Computed values

crystal & space group & theory & result \\
\hline
SrLa$_{5}$P$_{6}$ & #12 & r2SCAN+rVV10 & field gradient Vzz (Sr) 0.24 ×10²¹ V/m²; field gradient's asymmetry (Sr) 0.35; quadrupole coupling size (Sr) 1.74 MHz; highest NQR line (Sr) 0.287 MHz \\
Na2Ag2Br5 & Ima2 & DFT-HSE06 & calculated band gap 0.00 eV \\